First-principles data

## LaMn4Bi12 in Im-3
GGA-PBE results
lattice parameter a: 9.988 Å

## YSc2In3N6 in C2/m, +0.5% biaxial strain in the (010) plane
GGA-PBEsol results
energy difference ΔE with respect to the unstrained lattice: 0.584 meV/atom
mean biaxial stress (tension positive): 1.920 GPa

## Pd2PtNi5 in Cmmm
EAM (force field) results
remark: without LO-TO splitting
highest-frequency Γ mode without LO–TO splitting: 270 cm^-1

## GeTe, freestanding sheet
SCAN results
calculated bandgap: 0.57 eV